Task: estimate the PET-OMat-S (machine-learned potential) result for the (100) intermetallic W6Ag surface (space group C2/m) (9.4 Å thin film).
Answer: surface energy 3.08 J m-2